## CsZnTlF4 in I4mm, +3% uniaxial strain along [001]
r²SCAN results
remark: without LO-TO splitting
highest Γ-point phonon frequency: 389 cm-1

## Ga4HgAs4Se in R3m
HSE results
min. optical phonon freq. at Γ (imag. as negative): 26.91 cm-1

## FeIn2Cu3S6 in C2
PBEsol+SOC results
remark: not the ground state
net magnetization: 0.34 μB/atom

## AuPtCa2 in Amm2
r²SCAN results
atomic volume: 23.9 Å³/atom

## PdSi in Cmcm
r²SCAN results
formation enthalpy: -0.34 eV/atom
measured: PdSi (Pnma): formation enthalpy -54 kJ/mol

## PdV2 in Fmmm
WC results
mean density of states in a window of roughly ±0.2 eV centred on E_F: 1.054 states/eV per atom
mean Fermi velocity ⟨v_F⟩: 3.026 10⁵ m/s

## Ga4B2As3Sb3 in P3m1, biaxial ε_∥ = +1.5%, (0001) plane
GGA-PBEsol results
atomic volume: 22.9 Å³/atom

## ZrSe2 in R-3m
HSE06+D3 results
theoretical energy band gap: 0.94 eV
measured: ZrSe2 (1T, P-3m1): band gap 1.1 eV

## Pd3LiCa8 in P422
MACE-MPA-0 (machine-learned potential) results
bulk modulus B: 28 GPa

## Al5Ni2Ru3 in P2/m
r2SCAN+rVV10 results
mean density of states in a window of roughly ±0.2 eV centred on E_F: 0.211 states/eV per atom

## Cu2CaSi2N in I4/mmm
r²SCAN results
remark: without LO-TO splitting
highest Γ-point phonon frequency: 995 cm-1

## TaMoW2 in P2/m
HSE results
atomic volume: 16.2 Å³/atom

## YMg2Si2 in P4/mmm, (001)-plane biaxial strain: +1.6%, cell clamped out of plane
HSEsol results
theoretical energy band gap: 0.00 eV

## Hf3CuZn2 in P4/mmm
r²SCAN results
remark: without LO-TO splitting
highest Γ-point phonon frequency: 174 cm-1

## AlLaSeS in Pm, biaxial ε_∥ = +1.6%, (001) plane
HSE results
theoretical minimum vertical band gap: 1.384 eV

## CaTe3 in Aea2
GGA-PBEsol results
min. optical phonon freq. at Γ (imag. as negative): -57.21 cm-1

## Tl2GeS in I-42d
GGA-PBEsol results
theoretical energy band gap: 0.00 eV

## Al3IrMg2 in P63/mmc
HSE results
theoretical energy band gap: 0.00 eV

## Al8Nb3Y in R3m
r²SCAN results
atomic volume: 16.8 Å³/atom

## BeZn3S4 in P-43m
r²SCAN results
formation enthalpy: -1.03 eV/atom

## AlInAg2S2Se2 in P1
MACE-MPA-0 (machine-learned potential) results
min. optical phonon freq. at Γ (imag. as negative): 31.91 cm-1

## Cd4HgSeTe4 in I-4
HSE results
remark: without LO-TO splitting
highest Γ-point phonon frequency: 169 cm-1

## Ag3CuScMg in R3m
PET-OMat-S (machine-learned potential) results
polycrystalline transverse sound velocity: 2.093 km/s
elastic-constant Debye temperature T_D: 264.9 K

## Pb4ZnS3Se2 in R3m
r²SCAN results
min. optical phonon freq. at Γ (imag. as negative): -39.45 cm-1

## ZrScMg in P3m1
GGA-PBEsol results
remark: doubtful
mean Fermi velocity ⟨v_F⟩: 2.118 10⁵ m/s

## AlInZnSe4 in I-4
DD-RSH-CAM results
theoretical energy band gap: 2.87 eV

## Te4Sb3AsBr4 in Cm, fixed Te4Sb3AsI4 cell
rVV10 results
mean nearest-neighbour distance: 2.941 Å
mean distance d_avg of the 3 nearest atoms from the Br site: 3.140 Å

## Ga5InBa4Si2 in Imm2
HSE12s results
atomic volume: 29.1 Å³/atom

## SnGe7C4 in P3m1, +0.5% uniaxial strain along [11-20]
GGA-PBEsol results
mean density of states in a window of roughly ±0.4 eV centred on E_F: 0.170 states/eV per atom
E(ε) − E(0): 0.218 meV/atom
longitudinal stress in uniaxial tension (+) or compression (−): 0.865 GPa

## NbFePb2O6 in Fm-3m
r²SCAN results
remark: not the ground state; doubtful: two programs disagree under PBEsol
atomic volume: 12.8 Å³/atom

## RhMoZrHf in P4mm
r²SCAN results
remark: doubtful: differences from other cells or methods may come from unequal k-meshes, smearings or other settings
min. optical phonon freq. at Γ (imag. as negative): 92.16 cm-1

## Mo2YLaN6 in Amm2
rVV10 results
reciprocal of the direction-averaged inverse hole effective mass: 1.295 mₑ